r²SCAN run on B4 zinc oxide, Mg incorporated on the Zn sublattice, zero net charge finished: Mg displacement from the ideal lattice site = 0.01 Å